Al1 O4 Ta1 (space group Cmmm, No. 65), applied [100]–[001] shear of +3.6% by WC => theoretical minimum vertical band gap 1.767 eV
GeWO5 (space group I4mm) by HSE06@PBE => theoretical minimum vertical band gap 4.012 eV
Cd1 S3 Zn2 (space group P3m1, No. 156), +0.8% (0001) biaxial strain by HSE06@PBE => theoretical minimum vertical band gap 2.521 eV
N1 S1 Ta1 (space group P2<sub>1</sub>/c, No. 14) by MS2 => theoretical minimum vertical band gap 0.278 eV